Calculated properties

We ran r²SCAN+rVV10 on AlLa2NiO6 (C2/m, monoclinic) (remark: doubtful: the cell and its end members may not have kept one structure) and found that its ΔE_mix vs. Imma LaNiO3 and Imma LaAlO3 is 24.78 meV per atom.